formula, symmetry, system, theory, remark, result
orthorhombic CoIrPt4, Cmmm, -, PBEsol, -, density of states within about 0.2 eV of the Fermi level 1.133 states/eV per atom; spin polarisation near the Fermi level -18.16 %; largest spin moment on one atom 1.936 μB; magnetocrystalline anisotropy (positive for an easy axis) -0.759 meV/atom; magnetocrystalline anisotropy per volume (positive for an easy axis) -8.558 MJ/m³; orbital moment of the most magnetic element 0.025 μB
alpha-TiAu, -, under biaxial strain of -2% in the (001) plane, BEEF-vdW, -, "density of states within about 0.2 eV of the Fermi level 0.517 states/eV per atom; mean Fermi velocity 4.153 10⁵ m/s; mean in-plane stress, positive in tension -2.524 GPa"
Ti2WAl, P4/mmm, -, LDA, -, density of states within about 0.2 eV of the Fermi level 0.587 states/eV per atom; mean Fermi velocity 3.971 10⁵ m/s; shear modulus (Hill average) 80.12 GPa; Young's modulus (Hill average) 206.7 GPa; elastic constant C11 265.5 GPa; elastic constant C12 129.7 GPa
cubic LaCo2, Fd-3m, spin-paired calculation, PBEsol, doubtful, density of states within about 0.2 eV of the Fermi level 1.399 states/eV per atom
cubic IrCo3, Pm-3m, using the IrPd3 cell parameters, LDA, doubtful, density of states within about 0.2 eV of the Fermi level 1.551 states/eV per atom
RuIrCuZn, F-43m, on the lattice of FeIrCuZn, r2SCAN, "doubtful: the average over energy may be far from the value at the Fermi level itself, and can even change the other way", density of states within about 0.2 eV of the Fermi level 0.829 states/eV per atom
trigonal NiCu, P3m1, -, LDA, -, density of states within about 0.2 eV of the Fermi level 1.130 states/eV per atom; mean Fermi velocity 2.501 10⁵ m/s; spin polarisation near the Fermi level -56.32 %; largest spin moment on one atom 0.398 μB
monoclinic MoAs2, C2/m, "under biaxial strain of +3.6% in the (001) plane, other dimensions fixed", LDA, -, density of states within about 0.2 eV of the Fermi level 0.483 states/eV per atom
orthorhombic Ru2CoNiSi4, Cmmm, under biaxial strain of +1% in the (010) plane, PBEsol, "doubtful: the average over energy may be far from the value at the Fermi level itself, and can even change the other way", density of states within about 0.2 eV of the Fermi level 0.658 states/eV per atom
1T-PdSe2, P-3m1, "+2.4% [0001] uniaxial strain, lateral dimensions fixed", r2SCAN, -, "density of states within about 0.2 eV of the Fermi level 0.366 states/eV per atom; mean Fermi velocity 4.630 10⁵ m/s; energy relative to the unstrained cell 1.378 meV/atom; uniaxial stress, positive in tension 0.753 GPa"
monoclinic Cr2Rh2CoNi, Pm, -, PBEsol, -, density of states within about 0.2 eV of the Fermi level 1.142 states/eV per atom
tetragonal La4InTe2S, I4/mmm, -, vdW-DF2, -, density of states within about 0.2 eV of the Fermi level 0.481 states/eV per atom
cubic MgTaRuAu, F-43m, using the MgTaRuIr cell parameters, vdW-DF3-opt2, -, density of states within about 0.2 eV of the Fermi level 0.763 states/eV per atom; mean Fermi velocity 3.766 10⁵ m/s
orthorhombic BaNiPb2, Cmcm, [100] axis strained uniaxially by +1%, vdW-DF3-opt1, -, density of states within about 0.2 eV of the Fermi level 0.706 states/eV per atom
tetragonal Ti2Ir4Ni2B, I4/mmm, -, BEEF-vdW, -, density of states within about 0.2 eV of the Fermi level 0.665 states/eV per atom
tetragonal Au2InSb, P4/mmm, -, PBEsol+D3(BJ), -, density of states within about 0.2 eV of the Fermi level 0.360 states/eV per atom; mean Fermi velocity 10.93 10⁵ m/s
Ba2PtF6, I4/mmm, -, r2SCAN, "doubtful: a missing or small moment may come from starting with too little spin, or none", density of states within about 0.2 eV of the Fermi level 0.118 states/eV per atom
tetragonal LaAg2Sn2, I4/mmm, -, HSE06, -, density of states within about 0.2 eV of the Fermi level 0.198 states/eV per atom
Y2Co2CIn2, C2/m, -, PBEsol, -, density of states within about 0.2 eV of the Fermi level 0.637 states/eV per atom
hexagonal YZn2Ga6, P6/mmm, using the YAl2Ga6 cell parameters, r2SCAN, -, density of states within about 0.2 eV of the Fermi level 0.413 states/eV per atom
rhombohedral ordered Ge0.125Si0.875, R-3m, -, GFN1-xTB (tight binding), -, density of states within about 0.2 eV of the Fermi level 0.704 states/eV per atom
rhombohedral NiAu2Sn4, R-3m, using the PdAu2Sn4 cell parameters, HSE06, -, density of states within about 0.2 eV of the Fermi level 0.377 states/eV per atom
V2FeNi3, P4/mmm, -, r2SCAN, -, density of states within about 0.2 eV of the Fermi level 0.690 states/eV per atom; spin polarisation near the Fermi level -1.73 %; largest spin moment on one atom 2.849 μB
orthorhombic Hf2Rh2Zn, Immm, -, vdW-DF-cx, -, density of states within about 0.2 eV of the Fermi level 0.721 states/eV per atom